Computed values

compound & symmetry & theory & remark & ΔH$_{f}$ [eV/atom] \\
\hline
La$_{2}$Pd$_{4}$Pt$_{2}$Ga intermetallic & C2/m & r²SCAN & - & -0.93 \\
ZrNi6Zn & P-6m2 & OFR2 & doubtful: it includes the strain energy of another functional's geometry & -0.22 \\